In2Ga6Te3Se5 (P3m1), at 0.5 GPa by vdW-DF-cx -> volume 28.0 Å³ per atom